DFT results

Crystal	Symmetry	System	Functional	Result	experiment
Co2Cu2Al	I4/mmm	(001) surface, 21.3 Å film	HSE06	density of states within about 0.2 eV of the Fermi level 0.248 states/eV per atom; spin polarisation near the Fermi level 1.83 %; largest spin moment on one atom 1.689 μB	-
Ag3PS4	Pmn21	substitutional Au on the P site (AuP), 1 in 4	r2SCAN	mean distance from the doped site to its 4 nearest neighbours 2.386 Å; change in volume per atom -0.536 %	-
C54-TiSi2	-	-	rMS-RPBEl	computed band gap 0.00 eV	band gap = 0 eV (face-centred orthorhombic, a metal, no gap)
(110) Y4Ag3Zn surface	P4/mmm	10.1 Å film	PBEsol	work function 3.40 eV	-
(100) Ca2Ag surface	I4/mmm	7.3 Å film	MACE-MPA-0 (machine-learned potential)	surface energy 0.59 J/m²	-
(11-20) Mg2Cd2S3Te surface	P3m1	6.3 Å film	r2SCAN+D3(BJ)	electron affinity 3.32 eV	-
BaZnIn3	I4mm	(100) surface, 7.1 Å film	HSE06	computed band gap 0.00 eV	-
Cd3ZnTeSe3	Cm	-	Stillinger-Weber (force field)	volume 27.9 Å³ per atom	-